First-principles data

| crystal | space group | case | method | remark | result |
|---|---|---|---|---|---|
| orthorhombic Ga$_5$P$_3$Se$_3$ | Pmm2 | fluorine at the selenium position, site 1b, x/a = 0, y/b = 0.5, z/c = 0.26 | r²SCAN with HSE06 band edges | - | number of unpaired electrons (q = +1) 0.00; number of unpaired electrons (q = 0) 1; number of unpaired electrons (q = -1) 0.00 |
| Nb$_3$Si$_{1.5}$B$_{0.5}$ | P4/mbm | random solid solution | r²SCAN | - | average volume per atom 15.1 A^3/atom |
| monoclinic HfO2 | P21/c | La on Hf's site next to Y on Hf's site | HSE | - | pairing energy for E$_F$ at midgap (isolated defects minus complex) -0.15 eV; pairing energy for E$_F$ at the CBM (isolated defects minus complex) -0.15 eV |
| rhombohedral CePtAl$_4$Ge$_2$ (0001) | R$\bar{3}$m | top layer Al, then Pt | r²SCAN | - | work function 4.51 eV |
| tetragonal TmOI | P4/nmm | iodine interstitial | r²SCAN+rVV10 with HSE06 band edges | further charges may be stable | 0–0 transition energy for hole capture starting from charge state -1 2.69 eV; relaxation energy E$_{rel}$ (hole capture, initial charge -1) 1.59 eV; photoluminescence peak energy for radiative recombination of a valence-band hole with the defect in charge state -1 1.10 eV; emission FWHM at room temperature for hole capture in charge state -1 0.68 eV |
| orthorhombic TeF$_4$ (100) | P2$_1$2$_1$2$_1$ | top layer F, then F and TeF, from the bulk band edges | HSE | - | valence band maximum below the vacuum level 8.78 eV |
| hexagonal NaMo$_3$Se$_3$ (11$\bar{2}$0) | P6$_3$/m | top layer Se (out of MoSe), then Se, Mo (out of MoSe) and Mo | r²SCAN | - | isotropic part of the surface stress tensor (positive for tension) -0.2 N/m |
| monoclinic NiPdSi$_2$ (001) | P2$_1$/m | top layer Si, then Pd | r²SCAN | - | work function 4.59 eV |
| tetragonal VO(PO$_4$) | P4/nmm | - | r²SCAN+rVV10 | - | energy per unit area required to peel a layer from the bulk 22.5 meV/Å²; E$_{exfoliation}$ 61 meV per atom; depth of the monolayer valence band maximum below the vacuum level 8.05 eV; electron affinity of an isolated layer 6.06 eV |
| NaCl-type ScP (100) | - | top layer ScP, then ScP | r²SCAN | - | E$_{surf}$ 0.84 J m⁻² |
| monoclinic Sr$_{11}$Mg$_2$Si$_{10}$ | C2/m | neutral magnesium vacancy, at the Mg-rich extreme | r²SCAN | - | formation energy before geometry optimization 2.11 eV; total magnetic moment change ΔM 0.2 Bohr magnetons |
| Pb2NbO2(SeO3)2Cl | P21 | N on O's site, site 2a at 0.44 0.22 0.37 | DD-RSH-CAM | further charges may be stable | (+2/+3) charge transition level above the VBM 1.74 eV; (+2/+3) charge transition level below the CBM 2.91 eV; (−1/+2) charge transition level above the VBM 1.99 eV; (−1/+2) charge transition level below the CBM 2.67 eV |